First-principles data

We ran GGA-PBEsol on the SnGa4Ba (11-20) surface in P3m1, no. 156 (9.5 Å film) and found that its surface energy is 0.62 J/m2.